1. aqueous oxidation of the Si-Ge bond of SiH2-Ge on an edge of a ten-atom cage cut from silicon and capped with H, as on a (100) face, with Si elsewhere (a cluster model of SiGe) by HO2⁻, extra explicit H2O: 3, etchant: 1 mol/L, reaction type: multistep oxidation: ωB97M-V/C-PCM//B3LYP-D4 (remark: this method missed its lab check; ωB97M-V's barriers for Ge and SiGe are far above those from measured etch rates) maximum Gibbs energy rise from the reactants or any minimum to a later transition state at 25 °C 43.8 kJ/mol, lg(k/s⁻¹) per bond from Eyring theory at 25 °C and c(etchant) = 1 mol/L 5.1
2. aqueous cleavage of the Si-N bond of Si(SiH3)2(NH2)-NHSiH3 (a cluster model of silicon-rich nitride) by water (helped by H3PO4), 1 M etchant, 3 more waters treated explicitly, associative channel: ωB97M-V/SMD//B3LYP-D4 (remark: this method missed its lab check; probably overstates the barrier, as another protonated group would leave first; ωB97M-V's Si-N barriers are far below those from measured etch rates) maximum Gibbs energy rise from the reactants or any minimum to a later transition state at 25 °C 37.0 kJ/mol, lg(k/s⁻¹) per bond from Eyring theory at 25 °C and c(etchant) = 1 mol/L 6.3
3. the aqueous cleavage of the Ge-Ge bond of Ge(OH)-Ge at a corner of a ten-atom cage cut from germanium and capped with H, as on a (111) face (a cluster model of germanium) by F⁻, 3 further explicit waters, etchant at 1 mol/L, direct path with no adduct: ωB97M-V/C-PCM//B3LYP-D4 (remark: this method missed its lab check; ωB97M-V's barriers for Ge and SiGe are far above those from measured etch rates) maximum Gibbs energy rise from the reactants or any minimum to a later transition state at 25 °C 132.4 kJ/mol, lg(k/s⁻¹) per bond from Eyring theory at 25 °C and c(etchant) = 1 mol/L -10.4
4. OH⁻-mediated Si–Ge bond scission in the SiGe model cluster SiF₃-Ge(SiH₃)₃ in water, microsolvated by 3 extra waters, 1 mol/L etchant, associative route, not the most favorable path found: LC-ωPBE-D3(BJ)/SMD//B3LYP-D4 (remark: this method missed its lab check; rough, as a constrained structure stands in for a saddle; ωB97M-V's barriers for Ge and SiGe are far above those from measured etch rates) maximum Gibbs energy rise from the reactants or any minimum to a later transition state at 25 °C 46.1 kJ/mol